compound, symmetry, theory, remark, mean electronic dielectric constant ε∞, long-wavelength refractive index n∞ averaged over polarisation directions
K2PdTe2, Immm, DFT (r2SCAN), doubtful, 6.985, 2.643